First-principles data

DFT (PBE) predicts that the point defect S(N) (site 1 of 2) in beta-trisilicon tetranitride (#176) (1-in-16 replacement) has a lattice constant a of 7.780 Å, a lattice constant c of 2.978 Å, a mean distance from the doped site to its 3 nearest neighbours of 2.146 Å and a change in volume per atom of 4.989 %.
DFT (PBEsol) predicts that the (001) surface of rock-salt InN (Fm-3m) (7.0 Å film) has a work function of 4.32 eV.
DFT (LDA) gives a (100) film of HfTiGeSi3 (about 9 Å thick (on the ordered crystal's own axes), with Pt for the outermost Ge) a work function of 4.34 eV.
PET-OMat-S (machine-learned potential) predicts that FeCoPtNi (Pmmm) has a bulk modulus of 178 GPa.
DFT (LDA) predicts that ZrGeS3Se (#156) has a density of states within about 0.4 eV of the Fermi level of 0.157 states/eV per atom.
DFT (PBE) gives the monoclinic cupric fluoride(001) surface (t_film = 7.0 Å) (remark: doubtful) a density of states within about 0.2 eV of the Fermi level of 0.695 states/eV per atom.
PBE+D3(BJ) gives GaInSe2 (#160) (remark: without LO-TO splitting) a highest zone-center phonon of 268 cm-1.
DFT (PBEsol) predicts that the neutral point defect La(Y) (4-fold site) in LuY2LaO6 (#156) (30-site supercell, all Δμ = 0 relative to the elemental phases) has a formation energy of 0.56 eV.
PET-MAD-S 1.6 (machine-learned potential) gives ZnMgHF3 (#63) a bulk modulus of 89 GPa.
DFT (LDA) predicts that a (001) film of CoAl5 (about 13 Å thick ({111} on the underlying cubic axes)) has a density of states within about 0.2 eV of the Fermi level of 0.536 states/eV per atom.
PET-OMAD-S (machine-learned potential) gives the (10-10) surface of HfZr2N3 (P-3m1) (11.1 Å film) a surface energy of 2.79 J/m2.
WC gives the Al4Ag3(100) surface (#12) (t_film = 17.2 Å) (remark: doubtful: it includes the strain energy of another functional's geometry) a surface energy of 1.15 J/m2.
DFT (PBE) gives a 2D sheet of Mo3Se2S4 an electron affinity of 4.10 eV.
LAK predicts that the (11-20) surface of NaBiSSe (R3m) (8.3 Å film) has a computed smallest direct gap of 2.259 eV.
PET-OMat-S (machine-learned potential) gives the neutral point defect P(Se) in Mg4P2Se (#123) (28-site supercell, all Δμ = 0 relative to the elemental phases) a formation energy of 1.50 eV.
DFT (LDA) predicts that the neutral point defect V(K) (11-fold site) in tripotassium phosphide (#194) (24-atom supercell, K-rich conditions) has a formation energy of 0.97 eV.
GFN1-xTB (tight binding) predicts that Sn3SiGe2 (#44) has a bulk modulus of 65 GPa.
DFT (r2SCAN) predicts that Ga3Al5Sb8 (Cm) has a lattice constant a of 15.11 Å, a lattice constant b of 8.721 Å and a lattice constant c of 7.550 Å.
DFT (PBEsol) gives the AlInAsSb(11-20) surface (#156) (t_film = 6.5 Å) an ionization potential of 5.10 eV.
MACE-MPA-0+D3(BJ) (machine-learned potential) gives ZrGeSi4N8 (#6) (remark: doubtful: the cell and its end members may not have kept one structure) an energy of mixing from GeSi2N4 and ZrSi2N4 in the Pm structure of 35.01 meV/atom.
revPBE predicts that the (010) surface of Ge5STe4 (Cm) (8.3 Å film) has an ionization potential of 4.72 eV.
DFT (PBE) gives fcc copper a density of states within about 0.4 eV of the Fermi level of 0.294 states/eV per atom.
DFT (PBEsol) gives the neutral point defect V(N) (next to 1 In and 3 Sc) in ScInN2 (#156) (-1% biaxial (0001) strain, 36-atom supercell, elemental reference states) a formation energy of 3.23 eV.
DFT (PBEsol) predicts that MoNbZr2C4 (#12) has a computed band gap of 0.00 eV.
DFT (PBEsol) predicts that the Pt2GeSi(100) surface (#31) (t_film = 7.3 Å) has a surface energy of 1.52 J/m2.
DFT (r2SCAN) predicts that a neutral Co vacancy in L12 TaCo3 (Pm-3m) (32-atom cell, Co-rich) has a formation energy of 2.20 eV.
HSE03 gives a neutral Al vacancy in ZnInAlO4 (R3m) (49-atom cell) a computed widest gap near the Fermi level of 2.312 eV, a computed gap between filled and empty levels of 0.128 eV, a net spin moment of the cell of 3 μB and a largest spin moment on one atom of 0.539 μB.
SevenNet-0 (machine-learned potential) gives the neutral point defect V(Cd) in ZnCdMg2O4 (#166) (32-site supercell, all Δμ = 0 relative to the elemental phases) a formation energy of 2.83 eV.
AM05 gives the Co2WHfSi2(010) surface (#26) (t_film = 7.1 Å) a computed band gap of 0.00 eV.
SevenNet-l3i5 (machine-learned potential) predicts that Be2Si2AsP3 (Pm) has a volume of 17.4 Å³/atom.
DFT (PBEsol) gives Co4YB (#191) a formation energy of -0.33 eV/atom.
r2SCAN+rVV10 predicts that the t-zirconium oxide(100) surface (t_film = 5.4 Å) has an electron affinity of 1.98 eV. In experiments on ZrO2 (phase not stated), the electron affinity is 2.07 eV.